Calculated properties

With harmonic transition-state theory on rev-vdW-DF2, we obtain for the reaction NH3* → NH2* + H* on Ir(211) precovered with 1.6 (Cp) per nm² (1.82 nm² cell) (remark: this method missed its lab check on clean surfaces' barriers) a log10 of the forward rate constant in s⁻¹ (200 °C) of 4.4, a log10 of the forward rate constant in s⁻¹ (300 °C) of 5.9, a log10 of the forward rate constant in s⁻¹ (400 °C) of 6.9 and a log10 of the backward rate constant in s⁻¹ (300 °C, per site at unit coverages) of -0.4.
With harmonic transition-state theory on RPBE//rev-vdW-DF2, we obtain for the surface reaction CH3CH2CH3* → CH3CH2CH2* + H* over θ-CuAl2(101) (Al/Cu termination) (remark: the reactant is unbound in this method, so this means little) a log10 of the forward rate constant in s⁻¹ (200 °C) of -6.5, a log10 of the forward rate constant in s⁻¹ (300 °C) of -3.4 and a log10 of the forward rate constant in s⁻¹ (400 °C) of -1.2.
With harmonic transition-state theory on r2SCAN+rVV10//rev-vdW-DF2, we obtain for the reaction Rh(EtCp)(chd)* → Rh(chd)* + (EtCp)* on Rh(111) precovered with 1.3 (EtCp) per nm² (1.57 nm² cell, chd: 1,3-cyclohexadiene) (remark: the same calculation in rev-vdW-DF2 missed its lab check on clean surfaces' barriers; the path may rise further; only an estimate, as no saddle converged; the slab's lower magnetic state isn't used; may be too fast, as any rise to the separated fragments isn't counted) a log10 of the forward rate constant in s⁻¹ (200 °C) of 7.4, a log10 of the forward rate constant in s⁻¹ (300 °C) of 8.3 and a log10 of the forward rate constant in s⁻¹ (400 °C) of 8.8.
With harmonic transition-state theory on optB88-vdW//rev-vdW-DF2, we obtain for the loss of one O atom from adsorbed MoOCl3 to the Mo(110) surface, leaving MoCl3* and O*, at a boron precoverage of 23.2 atoms per nm² (in-plane cell area 1.12 nm²) (remark: the same calculation in rev-vdW-DF2 missed its lab check on clean surfaces' barriers; the barrier may be too high, as the path starts above the reactants' lowest state; may be too fast, as any rise to the separated fragments isn't counted) a log10 of the forward rate constant in s⁻¹ (200 °C) of 3.1, a log10 of the forward rate constant in s⁻¹ (300 °C) of 5.0, a log10 of the forward rate constant in s⁻¹ (400 °C) of 6.3 and a log10 of the reaction probability per collision from the gas (300 °C) of 0.0.
With harmonic transition-state theory on optB88-vdW//rev-vdW-DF2, we obtain for H transfer to the surface (Si2H6* → SiH3SiH2* + H*) on the Si-terminated (112) slab of tetragonal MoSi2 with a preadsorbed Cl layer of 8.1 atoms nm⁻² (in-plane cell area 1.24 nm²) (remark: the same calculation in rev-vdW-DF2 missed its lab check on clean surfaces' barriers; the surface itself rearranges; the layer has a lower arrangement that the search missed; the saddle has no imaginary mode on a rigid slab; the layer rearranges into a higher form than its reference, and a lower one may exist; may include a further rebuilding of the surface) a log10 of the forward rate constant in s⁻¹ (200 °C) of 1.3, a log10 of the forward rate constant in s⁻¹ (300 °C) of 3.0 and a log10 of the forward rate constant in s⁻¹ (400 °C) of 4.1.
Calculations on the reaction Al(CH3)2Cl* + NiCl2* → Al(CH3)2Cl2* + NiCl* on Al-terminated Ni2Al3(10-11) with harmonic transition-state theory on rev-vdW-DF2 (remark: this method missed its lab check on barriers; a lower path, on which other bonds change too, may exist) yield a log10 of the forward rate constant in s⁻¹ (200 °C, per site at unit coverages) of 3.7, a log10 of the forward rate constant in s⁻¹ (300 °C, per site at unit coverages) of 5.3, a log10 of the forward rate constant in s⁻¹ (400 °C, per site at unit coverages) of 6.5 and a log10 of the backward rate constant in s⁻¹ (300 °C, per site at unit coverages) of 5.3.
With harmonic transition-state theory on RPBE//rev-vdW-DF2, we obtain for the reaction Ru(tmm)(CO)3* → Ru(CO)3* + tmm* on Ru(10-15) precovered with 8.9 O per nm² (1.69 nm² cell, tmm: trimethylenemethane) (remark: the layer rearranges into a higher form than its reference, and a lower one may exist; an adsorbed state may be short-lived; the layer has a lower arrangement that the search missed; the search may have missed a lower arrangement of the layer; may be too fast, as any rise to the separated fragments isn't counted) a log10 of the forward rate constant in s⁻¹ (200 °C) of 4.1, a log10 of the forward rate constant in s⁻¹ (300 °C) of 5.9 and a log10 of the forward rate constant in s⁻¹ (400 °C) of 7.1.
With harmonic transition-state theory on rev-vdW-DF2, we obtain for the reaction CHCHC* → CHC* + CH* on Ru/Si-terminated CsCl-type RuSi(110) precovered with 14.4 Si per nm² (0.97 nm² cell) (remark: this method missed its lab check on clean surfaces' barriers; the barrier may be far too high, as the path may not begin at the reactant's lowest pose; the surface itself rearranges) a log10 of the forward rate constant in s⁻¹ (200 °C) of -7.4, a log10 of the forward rate constant in s⁻¹ (300 °C) of -3.8 and a log10 of the forward rate constant in s⁻¹ (400 °C) of -1.3.
With harmonic transition-state theory on r2SCAN+rVV10//rev-vdW-DF2, we obtain for the reaction HI* → H* + I* on Al/Cu-terminated η2-CuAl(001) (axes b < c < a) (remark: the same calculation in rev-vdW-DF2 missed its lab check on barriers; the saddle is mainly another motion than the bond's breaking) a log10 of the forward rate constant in s⁻¹ (200 °C) of 11.9, a log10 of the forward rate constant in s⁻¹ (300 °C) of 12.0, a log10 of the forward rate constant in s⁻¹ (400 °C) of 12.1, a log10 of the backward rate constant in s⁻¹ (300 °C, per site at unit coverages) of -2.8 and a log10 of the reaction probability per collision from the gas (300 °C) of -0.1.
With harmonic transition-state theory on rev-vdW-DF2, we obtain for the splitting of surface-bound CH2C(CH2)N into surface-bound CH2C(CH)N and one hydrogen adatom on the nickel/silicon-terminated (010) face of NiSi (b the shortest axis, c the longest) (remark: this method missed its lab check on barriers; the surface itself rearranges) a log10 of the forward rate constant in s⁻¹ (200 °C) of 1.7, a log10 of the forward rate constant in s⁻¹ (300 °C) of 3.7, a log10 of the forward rate constant in s⁻¹ (400 °C) of 5.1 and a log10 of the backward rate constant in s⁻¹ (300 °C, per site at unit coverages) of 7.4.
With harmonic transition-state theory on r2SCAN+rVV10//rev-vdW-DF2, we obtain for the reaction Ni(dmap)2* → Ni(dmap)* + dmap* on Al/Ni-terminated NiAl(110) precovered with 11.0 H per nm² (1.64 nm² cell, dmap: 1-dimethylamino-2-propoxide) (remark: the same calculation in rev-vdW-DF2 missed its lab check on clean surfaces' barriers; the barrier may be far too high, as the path may not begin at the reactant's lowest pose; the saddle has no imaginary mode on a rigid slab; the surface itself rearranges; a lower path may have been missed; DFT didn't follow the whole path; may be too fast, as any rise to the separated fragments isn't counted) a log10 of the forward rate constant in s⁻¹ (200 °C) of -0.2, a log10 of the forward rate constant in s⁻¹ (300 °C) of 2.1 and a log10 of the forward rate constant in s⁻¹ (400 °C) of 3.7.
Calculations on the reaction Si3H8* → SiH3SiHSiH3* + H* on Si-terminated CoSi2(111) precovered with 9.0 Cl per nm² (1.12 nm² cell) with harmonic transition-state theory on rev-vdW-DF2 (remark: this method missed its lab check on clean surfaces' barriers; the surface itself rearranges; the layer rearranges into a higher form than its reference, and a lower one may exist; may include a further rebuilding of the surface) yield a log10 of the forward rate constant in s⁻¹ (200 °C) of -11.5, a log10 of the forward rate constant in s⁻¹ (300 °C) of -7.6, a log10 of the forward rate constant in s⁻¹ (400 °C) of -4.8, a log10 of the backward rate constant in s⁻¹ (300 °C, per site at unit coverages) of 4.2 and a log10 of the reaction probability per collision from the gas (300 °C, if the layer doesn't block it) of -20.9.
Calculations on the reaction CO* → C* + O* on Si/Ti-terminated C54-TiSi2(131) (axes a < b < c) with harmonic transition-state theory on rev-vdW-DF2 (remark: this method missed its lab check on barriers) yield a log10 of the forward rate constant in s⁻¹ (200 °C) of 2.8, a log10 of the forward rate constant in s⁻¹ (300 °C) of 4.5, a log10 of the forward rate constant in s⁻¹ (400 °C) of 5.8 and a log10 of the reaction probability per collision from the gas (300 °C) of 0.0.
Calculations on the SiH2I2* → SiHI2* + H* elementary reaction on Si-terminated PtSi ((011) facet, axes b < a < c) with an Pt precoverage of 17.7 per nm² (in-plane cell area 1.58 nm²) with harmonic transition-state theory on rev-vdW-DF2 (remark: this method missed its lab check on clean surfaces' barriers; an adsorbed state may be short-lived; it may split as it lands; the saddle is mainly another motion than the bond's breaking) yield a log10 of the forward rate constant in s⁻¹ (200 °C) of 12.3, a log10 of the forward rate constant in s⁻¹ (300 °C) of 12.3 and a log10 of the forward rate constant in s⁻¹ (400 °C) of 12.3.
Calculations on RuCl_ad → Ru_ad + Cl_ad on RuAl (110) (Al/Ru termination) with harmonic transition-state theory on optB88-vdW//rev-vdW-DF2 (remark: the same calculation in rev-vdW-DF2 missed its lab check on barriers) yield a log10 of the forward rate constant in s⁻¹ (200 °C) of 6.6, a log10 of the forward rate constant in s⁻¹ (300 °C) of 7.6, a log10 of the forward rate constant in s⁻¹ (400 °C) of 8.3 and a log10 of the backward rate constant in s⁻¹ (300 °C, per site at unit coverages) of 10.5.